* Al4P3As (Amm2): GGA-PBEsol hole conductivity effective mass (directional harmonic mean) 0.319 m0, G_H 44.17 GPa, modulus of elasticity (Hill average) 112.6 GPa, Hill-averaged Poisson ratio 0.274, Vickers hardness (empirical model) 6.670 GPa